Calculated properties

optB88-vdW//rev-vdW-DF2 predicts that the reaction NH3* + O* → NH2* + OH* on Mo(110) precovered with 8.0 O per nm² (1.12 nm² cell) (remark: the same calculation in rev-vdW-DF2 missed its lab check on clean surfaces' barriers) has an Ea relative to separately adsorbed reactants of 1.11 eV, an activation barrier for the back reaction starting from separately adsorbed products of 0.77 eV and a ΔΔE_TS (covered − clean, each vs. gas phase) of 0.61 eV. r2SCAN+rVV10//rev-vdW-DF2 gives the reaction CH3N(CH)CH3* + O* → CH3N(C)CH3* + OH* on Ru(0001) (remark: the same calculation in rev-vdW-DF2 missed its lab check) an Ea relative to separately adsorbed reactants of 1.30 eV.